Relaxed structures from a DFT study of interstitial C near the interface of SiO2 on 4H-SiC(11-20)

They can include metastable forms and reference structures, such as a clean host or a free molecule. Learned potentials proposed many of the starting structures, and made any amorphous part.

A periodic cell (C81H4O57Si106, charge -1, net moment 1 μB), relaxed in HSE06:
248
Lattice="10.6618 0 0 0 10.0772 0 0.455 0.5969 26.1351" pbc="T T T"
C 8.076 2.058 0.567
C 6.39 9.463 0.646
Si 2.814 0.148 0.677
Si 8.098 0.167 0.72
C 2.834 2.047 0.652
Si 4.56 5.138 0.707
C 4.553 7.035 0.658
C 10.04 7.208 0.732
Si 6.352 7.566 0.68
Si 1.028 2.679 0.847
Si 6.326 2.681 0.799
C 0.978 4.559 0.822
C 6.342 4.553 0.822
Si 9.953 5.332 0.789
C 1.092 9.585 0.753
Si 1.154 7.72 0.856
Si 9.033 2.7 2.144
Si 5.452 0.124 2.186
Si 0.15 0.192 2.239
Si 3.7 2.653 2.219
C 7.28 7.078 2.242
Si 3.724 7.7 2.25
Si 9.056 7.757 2.23
C 3.691 9.598 2.234
C 9.031 9.644 2.232
C 5.46 2.014 2.297
C 3.697 4.544 2.263
C 9.039 4.6 2.273
Si 1.931 5.188 2.303
Si 7.259 5.195 2.312
C 0.135 2.069 2.351
C 1.976 7.064 2.358
C 8.141 2.076 3.741
C 6.373 9.6 3.743
Si 2.805 0.159 3.768
Si 8.142 0.183 3.759
C 2.801 2.052 3.778
Si 1.024 2.685 3.84
Si 6.361 2.666 3.798
C 1.034 4.571 3.837
C 6.361 4.557 3.827
Si 4.593 5.189 3.788
Si 9.922 5.205 3.805
C 4.619 7.087 3.783
C 9.925 7.107 3.788
Si 1.043 7.725 3.824
Si 6.389 7.716 3.77
C 1.03 9.609 3.791
Si 0.143 0.168 5.32
Si 5.476 0.159 5.29
C 5.473 2.051 5.335
Si 3.696 2.677 5.307
Si 9.026 2.686 5.298
C 3.7 4.569 5.33
C 9.031 4.575 5.338
Si 1.927 5.206 5.346
Si 7.256 5.2 5.338
C 7.265 7.096 5.319
Si 3.711 7.719 5.309
Si 9.036 7.729 5.314
C 3.701 9.607 5.309
C 9.025 9.62 5.309
C 0.136 2.059 5.365
C 1.934 7.099 5.353
Si 2.809 0.166 6.842
Si 8.137 0.17 6.84
C 2.804 2.06 6.85
C 8.134 2.064 6.847
C 4.598 7.098 6.848
Si 6.371 7.724 6.844
C 6.363 9.612 6.84
Si 1.028 2.686 6.879
Si 6.359 2.683 6.86
C 1.036 4.575 6.883
C 6.365 4.573 6.873
Si 4.592 5.203 6.856
Si 9.923 5.208 6.86
C 9.927 7.104 6.856
Si 1.041 7.728 6.868
C 1.031 9.615 6.862
C 5.467 2.063 8.4
C 10.796 2.067 8.419
Si 3.691 2.686 8.379
Si 9.022 2.691 8.385
C 3.701 4.575 8.396
C 9.032 4.579 8.394
Si 1.927 5.209 8.405
Si 7.258 5.209 8.395
C 1.932 7.104 8.402
C 7.263 7.104 8.383
Si 3.707 7.725 8.374
Si 9.036 7.73 8.383
C 3.695 9.613 8.382
C 9.024 9.619 8.382
Si 5.47 10.246 8.375
Si 10.8 10.251 8.391
C 2.794 2.062 9.907
C 8.126 2.069 9.924
Si 6.352 2.691 9.935
C 1.039 4.581 9.946
C 6.37 4.58 9.935
Si 4.595 5.208 9.924
Si 9.927 5.213 9.919
C 4.603 7.101 9.9
C 9.934 7.108 9.92
Si 1.042 7.734 9.928
Si 6.377 7.731 9.911
C 1.022 9.625 9.932
C 6.355 9.62 9.917
Si 2.799 10.246 9.914
Si 8.131 10.251 9.912
Si 1.021 2.693 9.951
Si 3.675 2.687 11.431
C 7.29 7.111 11.44
Si 3.714 7.719 11.422
C 9.015 9.629 11.448
Si 5.45 10.258 11.446
C 5.45 2.073 11.478
C 10.778 2.087 11.508
Si 9.008 2.697 11.455
C 3.705 4.569 11.46
C 9.042 4.586 11.452
Si 1.939 5.217 11.474
Si 7.266 5.214 11.46
C 1.939 7.11 11.457
Si 9.06 7.742 11.452
C 3.686 9.609 11.451
Si 10.789 10.265 11.465
C 2.739 2.045 12.907
C 4.658 7.045 12.892
Si 6.391 7.749 12.947
C 8.087 2.056 12.984
Si 6.334 2.697 13.029
C 1.088 4.632 13.045
C 6.385 4.58 13.014
Si 4.605 5.168 13
Si 9.957 5.241 12.961
C 9.962 7.123 12.996
Si 1.081 7.754 13.003
C 1.006 9.629 12.997
C 6.311 9.639 12.977
Si 2.771 10.243 12.978
Si 8.089 10.236 12.975
Si 1.022 2.734 13.05
Si 3.573 2.61 14.427
Si 8.983 2.745 14.423
Si 3.863 7.698 14.384
C 9.041 4.624 14.466
Si 7.289 5.314 14.49
C 2.082 7.223 14.524
C 7.265 7.175 14.496
Si 9.026 7.712 14.517
C 3.719 9.54 14.472
C 8.992 9.568 14.454
Si 10.7 10.232 14.489
C 5.36 2.058 14.555
C 10.727 2.053 14.568
C 3.729 4.512 14.581
Si 1.999 5.342 14.59
Si 5.448 10.238 14.561
H 8.504 9.947 15.358
H 2.884 2.099 15.626
O 4.76 7.287 15.719
O 6.434 5.022 15.848
O 0.966 5.079 15.815
O 9.7 6.932 15.84
O 0.567 9.489 15.839
O 3.064 9.5 15.778
O 6.202 9.488 15.812
O 8.467 2.349 15.941
O 0.347 2.454 15.948
O 5.479 2.707 15.85
Si 10.021 5.324 15.902
Si 1.788 8.434 15.947
Si 4.992 4.294 15.985
Si 6.292 7.845 15.963
Si 9.703 2.811 16.916
O 9.611 4.428 17.198
O 1.652 7.66 17.339
O 4.36 4.622 17.416
O 6.909 7.533 17.426
O 9.721 2.045 18.292
Si 1.685 7.845 18.943
Si 7.101 8.175 18.918
Si 4.527 4.277 18.983
O 8.538 8.93 18.98
O 5.785 9.105 19.128
O 4.139 2.749 19.226
O 3.264 8.062 19.231
O 0.563 8.953 19.326
O 6.068 4.412 19.409
O 3.583 10.444 19.683
O 1.34 6.525 19.803
Si 9.321 2.158 19.856
O 3.612 5.245 19.863
Si 4.348 9.066 19.873
O 7.764 2.515 20.002
Si 9.778 9.255 19.999
O 1.756 2.263 20.114
O 7.125 7.111 20.119
Si 3.292 1.826 20.227
O 9.66 0.712 20.445
O 10.144 3.283 20.638
Si 6.873 3.698 20.624
Si 2.387 5.755 20.783
Si 0.958 3.092 21.274
O 7.716 4.883 21.301
O 9.652 8.442 21.375
O 4.597 8.673 21.414
O 1.614 4.549 21.466
Si 7.11 6.348 21.547
O 3.708 1.897 21.778
O 5.911 3.13 21.759
O 2.984 6.687 21.968
O 5.591 6.344 22.116
Si 4.382 7.391 22.374
O 1.034 2.266 22.607
Si 5.001 2.185 22.683
O 8.027 7 22.691
Si 8.905 8.341 22.799
O 5.759 0.812 23.025
O 7.9 9.551 23.126
O 4.399 7.887 23.908
O 10.021 8.189 23.949
Si 7.06 0.574 23.962
O 7.844 1.966 24.019
O 10.035 3.273 24.016
O 4.631 2.913 24.061
Si 0.871 2.53 24.247
O 2.188 3.604 24.417
O 1.254 0.852 24.484
O 7.668 4.493 24.453
Si 8.636 3.16 24.771
Si 3.626 3.545 25.15
Si 3.971 8.343 25.391
Si 10.243 8.934 25.363
O 6.401 10.33 25.43
Si 7.827 5.713 25.526
O 7.489 7.339 25.51
O 3.881 9.969 25.543
O 9.038 10.036 25.513
C 0.945 10.132 25.515
O 4.254 5.021 25.561
O 9.443 5.561 25.679
O 2.473 7.759 25.7
H 5.997 2.83 25.785
O 0.537 2.589 25.915
H 1.951 5.509 26.062

A periodic cell (C81H4O57Si106, charge -2), relaxed in HSE06:
248
Lattice="10.6618 0 0 0 10.0772 0 0.455 0.5969 26.1351" pbc="T T T"
C 8.136 2.1 0.545
C 2.834 2.08 0.608
C 6.522 9.504 0.6
Si 2.752 0.135 0.667
Si 8.253 0.17 0.695
C 4.567 7.078 0.679
Si 6.363 7.611 0.682
Si 1.03 2.62 0.793
Si 6.36 2.706 0.798
C 0.939 4.518 0.81
Si 4.588 5.195 0.755
Si 9.935 5.364 0.841
C 10.038 7.194 0.77
Si 1.112 7.803 0.827
C 6.345 4.575 0.863
C 1.101 9.593 0.87
Si 5.503 0.129 2.164
Si 3.71 2.663 2.193
Si 9.042 2.717 2.16
C 7.282 7.099 2.247
Si 9.073 7.762 2.226
C 3.74 9.617 2.215
Si 0.193 0.151 2.253
C 5.482 2.024 2.279
C 0.134 2.05 2.293
C 3.691 4.554 2.266
C 9.034 4.6 2.317
Si 1.914 5.197 2.288
Si 7.268 5.217 2.337
C 1.971 7.067 2.342
Si 3.714 7.722 2.251
C 9.057 9.649 2.272
Si 2.819 0.154 3.744
C 8.148 2.077 3.746
Si 8.158 0.181 3.771
C 2.81 2.054 3.755
Si 1.028 2.682 3.8
Si 6.368 2.673 3.793
C 1.032 4.567 3.836
C 6.357 4.565 3.841
Si 4.587 5.201 3.791
Si 9.926 5.218 3.823
C 4.62 7.097 3.79
C 9.93 7.115 3.809
Si 1.05 7.73 3.816
Si 6.391 7.728 3.769
C 1.045 9.612 3.842
C 6.389 9.611 3.751
Si 0.153 0.161 5.336
Si 5.483 0.161 5.286
C 0.142 2.059 5.347
C 5.475 2.055 5.332
Si 3.697 2.678 5.292
Si 9.032 2.689 5.298
C 3.699 4.568 5.335
Si 1.927 5.207 5.341
Si 7.257 5.207 5.345
C 7.269 7.102 5.327
Si 3.711 7.724 5.308
Si 9.045 7.736 5.321
C 3.709 9.612 5.312
C 9.032 9.624 5.331
C 9.031 4.577 5.356
C 1.938 7.097 5.36
Si 2.811 0.164 6.839
Si 8.141 0.17 6.844
C 2.806 2.06 6.845
Si 6.373 7.727 6.844
C 6.366 9.614 6.847
C 8.136 2.065 6.853
Si 1.029 2.687 6.865
Si 6.36 2.684 6.856
C 1.035 4.575 6.887
C 6.364 4.573 6.882
Si 4.59 5.205 6.855
Si 9.923 5.211 6.868
C 4.599 7.099 6.854
C 9.927 7.105 6.874
Si 1.042 7.729 6.866
C 1.036 9.617 6.888
C 5.467 2.062 8.403
C 10.796 2.067 8.418
Si 3.689 2.684 8.372
Si 9.022 2.69 8.386
C 3.7 4.573 8.4
C 9.031 4.578 8.406
Si 1.926 5.209 8.404
Si 7.257 5.209 8.397
C 1.931 7.103 8.411
C 7.263 7.103 8.391
Si 3.706 7.725 8.373
Si 9.036 7.731 8.39
C 3.697 9.613 8.389
C 9.025 9.619 8.397
Si 5.47 10.243 8.375
Si 10.802 10.25 8.4
C 2.793 2.058 9.908
C 8.125 2.066 9.932
Si 1.019 2.691 9.949
Si 6.35 2.687 9.934
C 6.367 4.577 9.942
Si 4.593 5.205 9.923
Si 9.925 5.211 9.923
C 4.601 7.098 9.906
C 9.933 7.105 9.931
Si 1.041 7.732 9.931
Si 6.375 7.729 9.909
C 1.02 9.623 9.947
C 6.354 9.618 9.924
Si 2.798 10.242 9.914
Si 8.131 10.247 9.918
C 1.037 4.578 9.952
Si 3.671 2.682 11.429
C 7.288 7.106 11.444
Si 3.71 7.716 11.423
Si 5.447 10.254 11.447
C 5.447 2.068 11.482
C 10.775 2.083 11.517
Si 9.006 2.693 11.461
C 3.701 4.564 11.463
C 9.04 4.581 11.461
Si 1.935 5.213 11.476
Si 7.263 5.21 11.462
C 1.937 7.106 11.466
Si 9.058 7.739 11.457
C 3.683 9.605 11.459
C 9.012 9.625 11.46
Si 10.786 10.26 11.473
C 2.734 2.038 12.911
C 4.655 7.039 12.896
Si 6.388 7.743 12.943
C 8.085 2.05 12.997
Si 6.331 2.69 13.031
C 6.381 4.573 13.018
Si 4.601 5.162 12.998
Si 9.953 5.235 12.967
C 9.959 7.116 13.005
Si 1.078 7.748 13.008
C 1.002 9.624 13.011
C 6.308 9.633 12.983
Si 2.767 10.236 12.982
Si 8.087 10.229 12.983
Si 1.017 2.727 13.059
C 1.084 4.626 13.051
Si 3.57 2.602 14.425
Si 8.978 2.736 14.439
Si 3.858 7.691 14.385
C 9.035 4.616 14.476
Si 7.283 5.306 14.491
C 2.078 7.215 14.533
C 7.263 7.166 14.492
Si 9.023 7.704 14.521
C 3.713 9.532 14.479
C 8.988 9.56 14.466
Si 10.697 10.224 14.501
C 5.356 2.05 14.557
C 10.722 2.045 14.59
C 3.725 4.504 14.581
Si 1.994 5.334 14.591
Si 5.443 10.23 14.56
H 8.498 9.937 15.371
H 2.882 2.095 15.628
O 4.756 7.279 15.72
O 0.962 5.067 15.819
O 9.696 6.923 15.847
O 3.06 9.49 15.788
O 6.197 9.479 15.814
O 5.475 2.697 15.855
O 6.426 5.015 15.852
Si 10.017 5.316 15.907
Si 6.29 7.835 15.949
O 0.563 9.48 15.853
O 8.461 2.345 15.963
O 0.337 2.437 15.979
Si 4.984 4.284 15.982
Si 1.785 8.424 15.955
Si 9.692 2.807 16.942
O 9.611 4.427 17.21
O 1.645 7.65 17.349
O 4.333 4.6 17.407
O 6.928 7.505 17.396
O 9.693 2.066 18.338
Si 7.087 8.105 18.904
Si 4.49 4.305 18.984
Si 1.654 7.83 18.955
O 8.521 8.849 19.03
O 5.781 9.035 19.112
O 3.857 2.885 19.312
O 6.054 4.279 19.342
O 3.204 8.133 19.265
O 0.517 8.909 19.347
O 3.774 10.504 19.649
O 3.714 5.415 19.833
O 1.34 6.481 19.79
Si 9.298 2.107 19.907
Si 4.365 9.052 19.89
O 7.749 2.472 20.095
O 7.044 6.998 20.053
Si 9.748 9.183 20.062
Si 3.264 1.772 20.296
O 1.666 1.945 20.291
O 9.614 0.651 20.464
Si 6.837 3.68 20.629
O 10.147 3.203 20.722
Si 2.425 5.745 20.754
Si 0.97 2.994 21.31
O 1.745 4.406 21.306
O 7.668 4.875 21.299
O 9.658 8.37 21.435
O 4.581 8.646 21.428
Si 7.011 6.331 21.527
O 5.793 3.207 21.729
O 3.695 1.827 21.839
O 2.92 6.664 21.989
O 5.487 6.279 22.067
Si 4.329 7.37 22.402
O 7.84 7.092 22.643
Si 4.987 2.223 22.708
O 1.025 2.395 22.796
Si 8.863 8.318 22.857
O 5.895 0.953 23.029
O 8 9.649 23.118
O 1.989 9.537 23.368
C 0.905 9.713 23.774
Si 7.214 0.707 23.941
O 8.086 2.07 23.948
O 4.426 7.845 23.929
O 4.546 2.951 24.055
O 10.046 3.808 24.058
O 9.771 7.942 24.103
Si 0.868 3.191 24.191
O 2.246 4.058 24.363
O 7.602 4.569 24.471
Si 8.671 3.326 24.796
Si 3.644 3.68 25.171
Si 10.487 8.933 25.237
Si 3.965 8.358 25.4
O 6.56 10.465 25.398
O 7.419 7.371 25.494
O 3.924 9.986 25.546
O 9.417 10.172 25.533
O 0.773 2.479 25.632
O 4.338 5.098 25.571
Si 7.781 5.776 25.566
O 2.49 7.763 25.724
H 6.035 2.873 25.77
O 9.373 5.572 25.772
H 1.904 5.536 26.076

A periodic cell (C81H4O57Si106, charge -2), relaxed in HSE06:
248
Lattice="10.6618 0 0 0 10.0772 0 0.455 0.5969 26.1351" pbc="T T T"
C 8.072 2.079 0.586
C 6.453 9.449 0.609
Si 2.708 0.11 0.697
Si 8.156 0.189 0.732
C 2.808 2.019 0.665
Si 4.537 5.126 0.7
C 4.533 7.028 0.657
C 10.054 7.235 0.713
Si 6.345 7.555 0.666
Si 0.998 2.63 0.818
Si 6.32 2.681 0.81
C 0.954 4.526 0.8
C 6.324 4.55 0.822
Si 9.952 5.368 0.765
Si 1.124 7.747 0.906
C 1.042 9.533 0.866
Si 9.031 2.708 2.149
Si 5.458 0.106 2.17
Si 3.686 2.629 2.214
C 7.271 7.074 2.236
Si 9.059 7.762 2.196
C 3.696 9.582 2.237
Si 0.146 0.156 2.254
C 5.452 2 2.301
C 0.121 2.051 2.347
C 3.685 4.521 2.262
C 9.034 4.609 2.268
Si 1.914 5.162 2.29
Si 7.251 5.194 2.306
Si 3.713 7.687 2.254
C 9.014 9.643 2.272
C 1.979 7.029 2.377
Si 2.799 0.139 3.767
Si 8.134 0.177 3.773
C 2.792 2.036 3.783
C 8.133 2.073 3.751
Si 1.012 2.669 3.83
Si 6.353 2.657 3.796
C 6.352 4.548 3.826
C 1.021 4.554 3.838
Si 4.582 5.177 3.78
Si 9.914 5.206 3.797
C 4.617 7.075 3.79
C 9.916 7.104 3.786
Si 1.038 7.716 3.825
Si 6.385 7.709 3.763
C 1.024 9.601 3.837
C 6.366 9.594 3.751
Si 5.467 0.149 5.289
Si 0.138 0.158 5.337
C 5.464 2.043 5.34
Si 3.686 2.666 5.303
Si 9.019 2.682 5.298
C 3.692 4.558 5.332
C 9.024 4.57 5.34
Si 1.918 5.196 5.339
Si 7.249 5.194 5.332
C 7.259 7.089 5.323
Si 3.704 7.709 5.308
Si 9.031 7.724 5.308
C 3.696 9.596 5.321
C 9.018 9.614 5.328
C 0.127 2.051 5.371
C 1.928 7.087 5.364
Si 2.802 0.157 6.845
Si 8.131 0.164 6.845
Si 6.365 7.717 6.841
C 6.356 9.606 6.848
C 2.796 2.052 6.856
C 8.126 2.058 6.855
Si 1.02 2.68 6.877
Si 6.352 2.676 6.858
C 1.028 4.568 6.886
C 6.358 4.566 6.876
Si 4.584 5.196 6.852
Si 9.916 5.203 6.856
C 4.592 7.09 6.855
C 9.92 7.099 6.862
Si 1.035 7.721 6.871
C 1.025 9.608 6.886
C 5.46 2.058 8.406
C 10.789 2.062 8.426
Si 3.683 2.679 8.378
Si 9.015 2.686 8.384
C 3.695 4.569 8.4
C 9.026 4.574 8.398
Si 1.921 5.204 8.404
Si 7.251 5.204 8.392
C 1.927 7.098 8.412
C 7.257 7.098 8.389
Si 3.702 7.719 8.375
Si 9.031 7.725 8.383
C 3.69 9.607 8.392
C 9.018 9.614 8.394
Si 5.464 10.24 8.376
Si 10.794 10.245 8.4
C 2.788 2.057 9.912
C 8.119 2.065 9.928
Si 6.345 2.686 9.935
C 6.364 4.575 9.939
Si 4.589 5.203 9.924
Si 9.921 5.209 9.918
C 4.598 7.096 9.907
C 9.928 7.104 9.926
Si 1.038 7.729 9.932
Si 6.372 7.726 9.912
C 1.017 9.62 9.944
C 6.35 9.616 9.924
Si 2.794 10.241 9.917
Si 8.125 10.246 9.916
Si 1.015 2.689 9.952
C 1.034 4.577 9.951
Si 3.669 2.683 11.432
C 7.285 7.108 11.447
Si 3.709 7.716 11.427
Si 5.445 10.255 11.449
C 5.443 2.07 11.482
C 10.772 2.084 11.514
Si 9.003 2.694 11.454
C 3.7 4.566 11.464
C 9.038 4.583 11.455
Si 1.934 5.214 11.475
Si 7.261 5.211 11.461
C 1.935 7.107 11.466
Si 9.056 7.739 11.455
C 3.681 9.606 11.458
C 9.01 9.625 11.456
Si 10.784 10.261 11.471
C 2.734 2.043 12.913
C 4.654 7.043 12.902
C 8.08 2.053 12.983
Si 6.328 2.695 13.03
C 1.084 4.631 13.05
C 6.38 4.579 13.018
Si 4.6 5.166 13.002
Si 9.954 5.24 12.962
C 9.959 7.121 13.002
Si 6.387 7.747 12.953
Si 1.079 7.751 13.01
C 1.002 9.626 13.004
C 6.306 9.638 12.983
Si 2.767 10.24 12.982
Si 8.084 10.233 12.979
Si 1.017 2.732 13.052
Si 3.569 2.61 14.43
Si 8.976 2.744 14.417
Si 3.862 7.697 14.394
C 9.036 4.623 14.466
Si 7.285 5.314 14.492
C 2.079 7.224 14.536
C 7.261 7.176 14.506
Si 9.023 7.709 14.522
C 3.715 9.539 14.478
C 8.988 9.565 14.459
Si 10.695 10.231 14.492
C 5.355 2.058 14.558
C 10.719 2.051 14.568
C 3.726 4.511 14.586
Si 1.994 5.341 14.595
Si 5.444 10.239 14.563
H 8.5 9.945 15.364
H 2.881 2.1 15.631
O 4.761 7.293 15.73
O 0.961 5.075 15.82
O 9.697 6.926 15.845
O 0.563 9.493 15.844
O 3.06 9.504 15.784
O 6.2 9.495 15.816
O 8.451 2.348 15.93
O 0.333 2.451 15.949
O 5.475 2.706 15.854
O 6.433 5.02 15.851
Si 10.016 5.319 15.905
Si 4.99 4.294 15.989
Si 6.293 7.852 15.979
Si 1.785 8.439 15.959
Si 9.684 2.803 16.912
O 9.6 4.42 17.197
O 4.365 4.63 17.42
O 6.918 7.559 17.443
O 1.649 7.68 17.357
O 9.676 2.017 18.275
Si 7.106 8.199 18.945
Si 4.537 4.289 18.99
Si 1.686 7.876 18.964
O 8.545 8.95 19.017
O 5.787 9.128 19.139
O 4.178 2.752 19.219
O 3.267 8.095 19.238
O 0.561 8.98 19.344
O 6.074 4.449 19.42
O 3.59 10.467 19.718
Si 9.307 2.175 19.846
O 1.347 6.551 19.815
O 3.599 5.244 19.856
Si 4.353 9.088 19.899
O 7.755 2.543 20.01
Si 9.784 9.278 20.046
O 1.778 2.322 20.07
O 7.125 7.134 20.141
Si 3.303 1.861 20.232
O 9.659 0.745 20.461
O 10.152 3.332 20.551
Si 6.877 3.734 20.64
Si 2.391 5.772 20.792
Si 0.948 3.125 21.23
O 7.731 4.915 21.308
O 9.68 8.476 21.423
O 4.613 8.68 21.428
O 1.599 4.576 21.468
Si 7.13 6.382 21.58
O 3.705 1.974 21.779
O 5.916 3.171 21.773
O 3.006 6.688 21.97
O 5.611 6.371 22.145
Si 4.388 7.409 22.403
O 0.958 2.265 22.535
Si 5.006 2.211 22.69
O 8.061 7.025 22.709
Si 8.953 8.359 22.872
O 5.769 0.828 22.983
O 7.934 9.577 23.146
O 1.902 9.959 23.476
Si 7.06 0.597 23.937
O 4.396 7.888 23.933
O 7.83 1.992 24.015
O 10.036 3.265 24.04
O 10.022 8.219 24.041
O 4.66 2.905 24.085
Si 0.825 2.409 24.208
C 1.065 10.419 24.216
O 2.19 3.465 24.377
O 7.66 4.492 24.452
Si 8.635 3.167 24.79
Si 3.604 3.495 25.16
Si 10.561 9.213 25.265
Si 3.93 8.362 25.405
O 6.444 10.314 25.402
Si 7.815 5.713 25.526
O 7.453 7.325 25.492
O 4.216 4.988 25.567
O 3.883 9.981 25.581
O 9.32 10.24 25.556
O 9.425 5.553 25.68
O 2.423 7.807 25.709
H 6 2.814 25.796
O 0.573 2.441 25.888
H 1.94 5.484 26.05
